Computed values

Task: estimate the DFT-LDA result for a Mo-on-Al substitution in zinc-blende AlP (substitution level 1/27) (remark: doubtful: it includes the strain energy of another functional's geometry).
Answer: substitution energy 3.45 eV

Q: What does DFT (PBEsol) give for Ti3Mo2Rh in P4/mmm?
A: The average volume per atom is 15.0 Å^3/atom.

Task: estimate the r2SCAN+D3(BJ) result for monoclinic HfSn₂S₂TeSe₃ in Cm.
Answer: density of states within about 0.4 eV of the Fermi energy 0.178 states/eV per atom

Q: What does r2SCAN meta-GGA give for orthorhombic TiW in Cmme?
A: The unit cell dimension a is 3.154 Å, the cell parameter along the b axis is 4.575 Å, the cell length c is 9.109 Å, the density is 11.71 g/cm3, the average nearest-neighbor distance is 2.711 Å and the minimum distance between any two atoms is 2.699 Å.